wurtzite CdSe (space group P6$_3$mc, No. 186), substitutional indium on the cadmium site, with the pure elements as reservoirs by HSE06 hybrid DFT (remark: not checked against measurements) → formation energy with Fermi level in mid gap -0.27 eV, most stable charge with Fermi level in mid gap 1 e, formation energy with Fermi level at valence band top (charge +1) -1.06 eV
wurtzite-structure BeO with 4.17% of its cation sites occupied by Zn, stress-free, one quasi-random Be46Zn2O48 cell, single domain by DFT-LDA (remark: not checked against measurements) → piezoelectric constant e33 0.49 C/m², piezoelectric constant e31 -0.28 C/m², piezoelectric constant e15 -0.14 C/m², piezoelectric constant e31,f of a clamped film -0.39 C/m²